DFT results

LDA predicts that ordered Mg0.5Zn0.5Se [Pmc21, #26] has a formation enthalpy of -0.94 eV per atom.

HSE06 predicts that NbRb3Se3Te [R3m, #160] has a formation enthalpy of -1.16 eV per atom.

RPA@r2SCAN gives Y2SeH4 [R-3m, #166] a formation enthalpy of -1.12 eV per atom.

MACE-MPA-0 (machine-learned potential) predicts that TiTlAuAg2O4 [P-42m, #111] has a formation enthalpy of -0.97 eV per atom.

MACE-MPA-0 (machine-learned potential) predicts that Bi4RuMn [P2/m, #10] (remark: not the ground state) has a formation enthalpy of 0.12 eV per atom.

PBEsol gives InHgRbBr6 [P312, #149] a formation enthalpy of -1.06 eV per atom.

SevenNet-0+D3(BJ) (machine-learned potential) predicts that BiSb3STe5 [Pm, #6] has a formation enthalpy of -0.21 eV per atom.

PBEsol predicts that HgPdYGe2 [I-4m2, #119] has a formation enthalpy of -0.53 eV per atom.

MACE-MPA-0 (machine-learned potential) gives AgNi2Nb [P4/mmm, #123] a formation enthalpy of -0.02 eV per atom.

AM05 predicts that LiAs3O8 [C2/m, #12] has a formation enthalpy of -1.14 eV per atom.

HSE06 gives MoRu [P21/m] (remark: doubtful: it includes the strain energy of another functional's geometry) a formation enthalpy of 0.20 eV per atom.

MACE-MPA-0 (machine-learned potential) predicts that RhRb4O4 [C2/m, #12] has a formation enthalpy of -1.22 eV per atom.

SevenNet-l3i5 (machine-learned potential) predicts that NbTaHfC3 [I4mm, #107] has a formation enthalpy of -0.74 eV per atom.

SG4 gives AlRu2Sc3 [P4/mmm, #123] a formation enthalpy of -0.53 eV per atom.

PET-OMat-S+D3(BJ) (machine-learned potential) predicts that BiAu3Na2KSb [R3m, #160] has a formation enthalpy of -0.34 eV per atom.

PET-OMat-S+D3(BJ) (machine-learned potential) predicts that Cs2Na2HgSb2 [R-3m] has a formation enthalpy of -0.31 eV per atom.

PBEsol predicts that TiZr2Sb [P4/mmm, #123] has a formation enthalpy of -0.44 eV per atom.

r2SCAN+rVV10 gives Cu3Ni2 [C2/m, #12] a formation enthalpy of 0.05 eV per atom.

AM05 predicts that La2Zn3Hg3Si2 [C2] (remark: doubtful: it includes the strain energy of another functional's geometry) has a formation enthalpy of -0.42 eV per atom.

r2SCAN predicts that Au2AgTeSe3Br [Cm, #8] has a formation enthalpy of -0.07 eV per atom.

r2SCAN predicts that AgYSeS [Cm, #8] has a formation enthalpy of -1.50 eV per atom.

PBEsol gives KAuTe2 [P4/mbm] a formation enthalpy of -0.47 eV per atom.

LDA predicts that Sc2SbS [P-6m2, #187] has a formation enthalpy of -1.53 eV per atom.

PBEsol gives Au4Ge4Bi3Sb [P3m1] a formation enthalpy of 0.03 eV per atom.